A sheet of BiSbSe₃ (in-plane ε_xx = ε_yy = +2%) was studied in PBE, where its ionization potential equals 5.69 eV. Within r²SCAN, a sheet of TiVSnS6 (-2% biaxial strain in its plane) is found to have a calculated band gap of 0.00 eV.